We ran r2SCAN+rVV10//rev-vdW-DF2 on the reaction Ir(C2H4)2(Cp)* → Ir(C2H4)(Cp)* + C2H4* on Ir(211) precovered with 1.6 (Cp) per nm² (1.82 nm² cell) (remark: the same calculation in rev-vdW-DF2 missed its lab check on clean surfaces' barriers; an adsorbate's ring lies on the surface, and has nearly left its metal) and found that its transition-state energy relative to the adsorbed reactant is 0.42 eV.
When the reaction MoCp(CO)2(NO)* → Mo(cyclo[CCHCHCHCH])(CO)2(NO)* + H* on Mo(321) precovered with 6.6 CO per nm² (1.67 nm² cell) is calculated with RPBE//rev-vdW-DF2, the transition-state energy relative to the adsorbed reactant is 1.90 eV, the energy of the activated complex relative to the reactant in the gas phase is 0.40 eV and the coverage-induced shift of the transition-state energy from its clean-surface value, both relative to the gas phase is 2.29 eV.
We ran optB88-vdW//rev-vdW-DF2 on the decomposition of surface-bound CH3C(O)O to surface-bound CH2C(O)O and hydrogen adatom on Rh(100) (remark: the same calculation in rev-vdW-DF2 missed its lab check) and found that its transition-state energy relative to the adsorbed reactant is 0.71 eV.
We ran rev-vdW-DF2 on the reaction Ru(dmbd)(CO)3* → Ru(dmbd)(CO)2* + CO* on Ru(0001) precovered with 3.8 CO per nm² (1.59 nm² cell, dmbd: 2,3-dimethylbutadiene) (remark: this method missed its lab check on clean surfaces' barriers; a ligand is bound by another atom than usual; an adsorbed state may be short-lived) and found that its transition-state energy relative to the adsorbed reactant is 0.33 eV.
We ran optB88-vdW//rev-vdW-DF2 on the reaction CoCp(CO)2* → Co(cyclo[CCHCHCHCH])(CO)2* + H* on Co/Si-terminated CoSi2(110) (remark: the same calculation in rev-vdW-DF2 missed its lab check; it probably has a faster way to split) and found that its transition-state energy relative to the adsorbed reactant is 1.05 eV and its energy of the activated complex relative to the reactant in the gas phase is -0.77 eV.
When adsorbed CH3CHCH2NCH3 → adsorbed CH3CHCHNCH3 + adsorbed H on θ-CuAl2(101) with Al/Cu termination is calculated with RPBE//rev-vdW-DF2 (remark: the surface itself rearranges), the transition-state energy relative to the adsorbed reactant is 1.06 eV.
When OH* dissociation to H* and O* on the Al/Ru-terminated RuAl(110) surface is calculated with r2SCAN+rVV10//rev-vdW-DF2 (remark: the same calculation in rev-vdW-DF2 missed its lab check; the slab's lower magnetic state isn't used), the transition-state energy relative to the adsorbed reactant is 0.90 eV.
We ran r2SCAN+rVV10//rev-vdW-DF2 on the reaction Ni(tmeda)* → Ni(CH3N(CH2)CH2CH2N(CH3)CH3)* + H* on Al-terminated NiAl(100) (tmeda: tetramethylethylenediamine) (remark: the same calculation in rev-vdW-DF2 missed its lab check; the barrier may be too low, as DFT didn't follow the whole path) and found that its transition-state energy relative to the adsorbed reactant is 1.22 eV.